We ran RPBE//rev-vdW-DF2 on CH3CCCCH2 on Al/Rh-terminated RhAl(110) (remark: the same calculation in rev-vdW-DF2 missed its lab check) and found that its formation energy (against CH4(g) and H2(g)) is 7.27 eV.